Simulation summary

Crystal & Space group & Method & Largest lasting moment of a d shell in the paramagnet [μB] & Largest instantaneous moment of a d shell [μB] & Mass enhancement of the quasiparticles \\
\hline
ZnIr2Cr & P4/mmm & PBEsol+DMFT & 0.404 & 2.032 & 1.236 \\